Computed values

HfSnS4 (P2/m); r²SCAN+rVV10; single-crystal elastic constant C11: 122 GPa; single-crystal elastic constant C12: 31.6 GPa; single-crystal elastic constant C13: 10.9 GPa; single-crystal elastic constant C22: 148 GPa; single-crystal elastic constant C23: 9.6 GPa; single-crystal elastic constant C33: 31.0 GPa
C8H10ClNO3 (P-1); r²SCAN+rVV10; single-crystal elastic constant C45: 4.8 GPa; single-crystal elastic constant C46: -3.4 GPa; single-crystal elastic constant C56: -0.1 GPa
La4Ag2AuGa (R-3m); r²SCAN; single-crystal elastic constant C11: 87.6 GPa; single-crystal elastic constant C12: 47.3 GPa; single-crystal elastic constant C13: 42.9 GPa; single-crystal elastic constant C33: 94.2 GPa; single-crystal elastic constant C44: 17.9 GPa; single-crystal elastic constant C14: -5.3 GPa
Fe2Si (diiron silicide) (P-3m1); r²SCAN; single-crystal elastic constant C11: 458 GPa; single-crystal elastic constant C12: 155 GPa; single-crystal elastic constant C13: 123 GPa; single-crystal elastic constant C33: 457 GPa; single-crystal elastic constant C44: 140 GPa; single-crystal elastic constant C14: -25.3 GPa
AgCa8Ni2 (P-1); r²SCAN; single-crystal elastic constant C11: 34.1 GPa; single-crystal elastic constant C12: 16.5 GPa; single-crystal elastic constant C13: 18.0 GPa; single-crystal elastic constant C22: 44.6 GPa; single-crystal elastic constant C23: 16.4 GPa; single-crystal elastic constant C33: 46.8 GPa
As2RhSi3 (P1); r²SCAN; single-crystal elastic constant C44: 68.9 GPa; single-crystal elastic constant C55: 97.8 GPa; single-crystal elastic constant C66: 96.5 GPa; single-crystal elastic constant C14: 4.8 GPa; single-crystal elastic constant C15: 4.6 GPa; single-crystal elastic constant C16: -16.7 GPa
CuInSTe2Zr (Cmcm); r²SCAN; single-crystal elastic constant C44: 17.8 GPa; single-crystal elastic constant C55: 24.1 GPa; single-crystal elastic constant C66: 20.0 GPa
Sc4Co3In (P4/mmm); r²SCAN; single-crystal elastic constant C11: 176 GPa; single-crystal elastic constant C12: 38.2 GPa; single-crystal elastic constant C13: 60.6 GPa; single-crystal elastic constant C33: 147 GPa; single-crystal elastic constant C44: 67.8 GPa; single-crystal elastic constant C66: 60.7 GPa
PtSiS (Pca21); r²SCAN; single-crystal elastic constant C44: 71.4 GPa; single-crystal elastic constant C55: 73.7 GPa; single-crystal elastic constant C66: 75.1 GPa
GaNdPt (Pnma); r²SCAN; single-crystal elastic constant C11: 136 GPa; single-crystal elastic constant C12: 79.2 GPa; single-crystal elastic constant C13: 83.7 GPa; single-crystal elastic constant C22: 173 GPa; single-crystal elastic constant C23: 108 GPa; single-crystal elastic constant C33: 153 GPa
AuNa4Tl (Fmmm); r²SCAN; single-crystal elastic constant C11: 51.6 GPa; single-crystal elastic constant C12: 14.9 GPa; single-crystal elastic constant C13: 9.3 GPa; single-crystal elastic constant C22: 32.5 GPa; single-crystal elastic constant C23: 6.3 GPa; single-crystal elastic constant C33: 48.2 GPa
Au2FePd3 (Cmmm); r²SCAN; single-crystal elastic constant C11: 215 GPa; single-crystal elastic constant C12: 120 GPa; single-crystal elastic constant C13: 163 GPa; single-crystal elastic constant C22: 218 GPa; single-crystal elastic constant C23: 160 GPa; single-crystal elastic constant C33: 197 GPa
As3GeS2Sc6 (C2/m); r²SCAN; single-crystal elastic constant C11: 201 GPa; single-crystal elastic constant C12: 38.4 GPa; single-crystal elastic constant C13: 39.3 GPa; single-crystal elastic constant C22: 164 GPa; single-crystal elastic constant C23: 72.3 GPa; single-crystal elastic constant C33: 163 GPa
NaCl-type thulium mononitride; r²SCAN; single-crystal elastic constant C11: 391 GPa; single-crystal elastic constant C12: 87.0 GPa; single-crystal elastic constant C44: 147 GPa
Ga4MgS7 (Pmn21); r²SCAN; single-crystal elastic constant C11: 73.9 GPa; single-crystal elastic constant C12: 14.4 GPa; single-crystal elastic constant C13: 12.4 GPa; single-crystal elastic constant C22: 67.3 GPa; single-crystal elastic constant C23: 1.7 GPa; single-crystal elastic constant C33: 62.0 GPa
AgNiS4Sn (Imma); r²SCAN; single-crystal elastic constant C44: 35.9 GPa; single-crystal elastic constant C55: 38.5 GPa; single-crystal elastic constant C66: 6.1 GPa